Computed values

[r2SCAN+rVV10 with HSE06 band edges] film of Ag2SeO4(001) on Si(111): valence-band offset (Ag2SeO4 minus Si) = -1.21 eV, conduction-band offset (Ag2SeO4 minus Si) = -0.289 eV
[r2SCAN+rVV10] film of ScPd3(111) on MgB9N(0001): minimum interfacial distance = 2.25 Å, interface dipole Δ = 0.444 eV
[r2SCAN+rVV10 with HSE06 band edges] SnSe2/antimonene van der Waals heterostructure (remark: unreliable, as it has next to no gap; this method failed a lab check: barrier for holes): valence-band offset (antimonene minus SnSe2) = 1.11 eV
[r2SCAN+rVV10] film of Sn(100) on Ta2B(101): work of separation W_sep = 3.03 J m⁻², minimum interfacial distance = 2.42 Å, contact potential difference Φ(Sn) − Φ(Ta2B) = 0.617 eV
[HSE06 + SOC] GaSb/InxAl1−xAs (x = 0.75) heterostructure, coherently strained to (001)-oriented InAs: conduction-band offset (In0.75Al0.25As minus GaSb) = -0.594 eV, valence-band offset (GaSb minus In0.75Al0.25As) = 0.657 eV, calculated band gap of GaSb = 0.610 eV, calculated band gap of In0.75Al0.25As = 0.674 eV
[r2SCAN+rVV10] I-42m V3S(110) on P63/mmc Dy(10-10): work of separation W_sep = 2.69 J m⁻², minimum interfacial distance = 2.65 Å, contact potential difference Φ(V3S) − Φ(Dy) = 0.268 eV
[HSE06 + SOC] GaSb/In0.1875Al0.8125As0.25Sb0.75 heterostructure, coherently strained to (001)-oriented GaSb: conduction-band offset (In0.1875Al0.8125As0.25Sb0.75 minus GaSb) = 0.391 eV, valence-band offset (GaSb minus In0.1875Al0.8125As0.25Sb0.75) = 0.480 eV, calculated band gap of GaSb = 0.589 eV, calculated band gap of In0.1875Al0.8125As0.25Sb0.75 = 1.46 eV
[r2SCAN] GaAsO4 in P6222: density ρ = 3.45 g/cm^3, decomposition energy ΔE_d (compound minus competing phases) = 79 meV per atom, cohesion energy = 4.42 eV/atom [experiment: GaAsO4 (hexagonal, P3121): density = 4.2 g/cm³]